r²SCAN+SOC predicts that ZrPd2Cu (Pmmn) has a density of states within about 0.4 eV of the Fermi level of 0.408 states/eV per atom. r2SCAN predicts that a neutral vacant In site in ordered In₀.₂₅Ga₀.₇₅As₀.₅Sb₀.₅ (C2) (32-atom cell) has a calculated widest gap near the Fermi level of 0.269 eV and a calculated gap between filled and empty levels of 0.000 eV. PBEsol gives Sn2Se3 (Pnma) an energy of formation of -0.39 eV per atom. r2SCAN gives a Nb dopant on a Ta site in intermetallic TaVPd₆ (P4/mmm) (1 in 4) a substitution energy of 0.28 eV. r2SCAN predicts that the (100) surface of SrAu3Sn2 (C2/m) (8.3 Å film) (remark: doubtful) has a density of states within about 0.2 eV of the Fermi level of 0.248 states/eV per atom. PBEsol gives the (001) surface plane of Sr₂Sc₂O₅ (strontium scandium oxide) (C2/m) (11.1 Å film) an ionization potential of 5.36 eV. r2SCAN gives a Pb dopant on a Zr site in Al₄Zr₂C₅ (aluminum zirconium carbide) (R3̄m) (1 in 6) a lattice constant a of 3.356 Å, a lattice constant c of 41.26 Å, a mean distance from the doped site to its 6 nearest neighbours of 2.481 Å and a change in volume per atom of 1.437 %. r2SCAN gives the (001) surface plane of Hf₃Se₄ (hafnium selenide) (C2/m) (11.8 Å film) a density of states within about 0.2 eV of the Fermi level of 0.213 states/eV per atom. PBEsol gives intermetallic Re₂WNi₁₂ (I4/m) a transverse speed of sound in a polycrystal of 3.135 km/s and an elastic Debye temperature of 467.0 K. optB86b-vdW predicts that a 2D sheet of GeSbTe₃ (R3̄) (1 layer) has an ionization potential of 5.06 eV. PBEsol gives Ni2ZnAl2 (P4/mbm) an elastic constant C33 of 185.0 GPa, an elastic constant C44 of 98.81 GPa and a Poisson's ratio (Hill average) of 0.286. BEEF-vdW predicts that the (001) surface of ZrNb2Mo2 (Cmcm) (7.0 Å film) has a density of states within about 0.2 eV of the Fermi level of 1.239 states/eV per atom. LDA gives intermetallic FePt₂(001) surface (I4₁/amd) (17.2 Å film) a net moment of 1.25 μB per atom. r²SCAN-L predicts that a neutral Se interstitial in NiAs-type MgSe (P63/mmc) (36-atom cell, Se-rich) has a defect formation energy of 2.52 eV. PBEsol predicts that Mg₂CdZn₃S₆ (magnesium cadmium zinc sulfide) (P31m) has a calculated band gap of 2.12 eV. r2SCAN gives a K dopant on a Cs site in Cs₂TcF₆ (cesium technetium fluoride) (P3̄m1) (16.7% K) a density of states within about 0.4 eV of the Fermi level of 0.933 states/eV per atom. HSE06 predicts that Ni substituting for Pt in VWRhPt (Pmmm) (1 in 8) has a density of states within about 0.4 eV of the Fermi level of 0.421 states/eV per atom. HISS gives the (100) surface of TiCu2 (Cmcm) (7.9 Å film) a work function of 4.85 eV. HISS predicts that a 2D sheet of AuInTe₂ (gold indium telluride) (Pccm) (2 layers) has a calculated smallest direct gap of 2.504 eV. r²SCAN+SOC predicts that intermetallic VIr₃ (P6₃/mmc) has an energy of formation of -0.55 eV per atom. HISS gives a neutral vacant Ta site (9-fold site) in ditantalum silicide (Pnma) (24-atom cell) a density of states within about 0.4 eV of the Fermi level of 0.283 states/eV per atom. HSE06 predicts that scandium(III) selenide(010) surface (P2₁/m) (5.7 Å film) has a calculated smallest direct gap of 2.095 eV. Measurements on bulk Sc2Se3 (Fddd) find a band gap of 2.13 eV. r2SCAN gives a neutral vacant Zn site in zinc orthotitanate (Fd3̄m) (28-atom cell) a net spin moment of the cell of 2 μB and a largest spin moment on one atom of 0.143 μB. r²SCAN+rVV10 predicts that a 2D sheet of o-silicon diphosphide (Pnma) (3 layers) has an ionization potential of 5.82 eV. SevenNet-l3i5 (machine-learned potential) predicts that a neutral I-on-Bi antisite defect in YbBi₂O₄I (P4/mmm) (32-atom cell, from the pure elements) has a defect formation energy of 0.24 eV. PBEsol gives pyrite-type lead dioxide(001) surface (10.8 Å film) an ionization potential of 7.59 eV. r2SCAN gives IrO2 (P42/mnm) a density of states within about 0.4 eV of the Fermi level of 0.463 states/eV per atom. PBEsol gives the (10-10) surface of YAlSi (P-62m) (12.1 Å film) a surface energy of 1.39 J/m². HISS gives a (100) thin film of intermetallic ZrPd₂Al₅ (about 10 Å thick (on the ordered crystal's own axes)) a density of states within about 0.2 eV of the Fermi level of 0.255 states/eV per atom. r²SCAN+rVV10 gives a Zr dopant on a vanadium site (site 1 of 2) in V₅MoSi₂ (vanadium molybdenum silicide) (P4̄m2) (1 in 20) a density of states within about 0.4 eV of the Fermi level of 0.999 states/eV per atom. HISS gives intermetallic Sc₅Ag₄Zn(110) surface (P4/mmm) (9.5 Å film) (remark: doubtful: it includes the strain energy of another functional's geometry) a surface energy of 1.32 J/m². PET-OMat-S (machine-learned potential) gives In₄Sn₄BiSb₃ (indium tin bismuth antimonide) (P4̄3m) (remark: doubtful: the cell and its end members may not have kept one structure) an energy of mixing from InSnBi and InSnSb in the F-43m structure of 2.619 meV/atom.